Computed values

compound  symmetry  system  method  remark  result  measured
YScO3  R-3  -  r2SCAN  -  lowest zone-center optical phonon frequency (negative if imaginary) 168.2 cm⁻¹; average κL at room temperature 9.670 W/m-K; lattice thermal conductivity κ⊥ (normal to c) at room temperature 9.683 W/m-K; lattice thermal conductivity κL along c at room temperature 9.644 W/m-K; κl,avg (300 K, no isotope scattering) 9.672 W/m-K  YScO3 (cubic sesquioxide, Ia-3): thermal conductivity = 4.1 W/(m K) (single crystal, undoped)
Cu2ZrCl6  R3  -  r2SCAN+D3(BJ)  -  density 3.463 g/cm³; mean nearest-neighbor separation 2.253 Å; unit cell dimension a 6.349 Å; length of lattice vector c 17.76 Å; mean distance between the zirconium site and the 6 closest atoms 2.486 Å  -
InGa5Se6  Cm  -  PET-OMat-S+D3(BJ) (machine-learned potential)  -  atomic volume 25.3 Å^3/atom  -
Mo5Sc  Cmmm  -  HSE06  -  atomic volume 16.0 Å^3/atom  -
In7N2P4As  R3m  uniaxial strain ∥ [11-20]: -2.25%  r2SCAN+D4  -  atomic volume 22.6 Å^3/atom  -
Co2LaB2  I4/mmm  -  HSE06  -  atomic volume 13.0 Å^3/atom  -
Al5P4As  Imm2  -  r2SCAN  -  atomic volume 20.9 Å^3/atom  -
NaRbH2Cl4  I422  -  r2SCAN  without LO-TO splitting  top zone-centre optical mode 879 cm⁻¹  -
GaCd2LiO4  I-42m  lattice fixed to that of LiZn2GaO4  TASK  -  calculated Eg 2.35 eV  -
chalcopyrite ZnSnAs2  I-42d  +1% biaxial strain in the (001) plane, other dimensions held  HSE06  -  mean nearest-neighbor separation 2.536 Å; distance from tin to the closest atom in its first coordination shell 2.632 Å; largest Sn–ligand distance in the first coordination shell 2.632 Å  -
AlAuFeTa  F-43m  -  r2SCAN  not the ground state; without LO-TO splitting  top zone-centre optical mode 249 cm⁻¹  -
MnPtCaSi2  I-4m2  -  r2SCAN  -  lowest zone-center optical phonon frequency (negative if imaginary) 118.9 cm⁻¹  -